[rev-vdW-DF2] Ni(tmeda)(C2H5)Cl adsorbed on Al-terminated Ni2Al3(10-11), tmeda: tetramethylethylenediamine (remark: a bond is so stretched that an adsorbate may be little more than its pieces; a pose with a barely broken bond is lower; some starts fell apart, so it may be short-lived): shortest bond from adsorbate Ni to surface Al = 2.38 Å, shortest bond from adsorbate C to surface Al = 2.09 Å, shortest bond from adsorbate Cl to surface Al = 2.29 Å, C-C bond length within the adsorbate = 1.53 Å, longest C-N bond length within the adsorbate = 1.51 Å, Ni-Cl bond length within the adsorbate = 2.49 Å